* Mo$_3$Rh in #225: HSE06 hybrid DFT lowest optical phonon frequency at Γ (imaginary shown as negative) -199.0 1/cm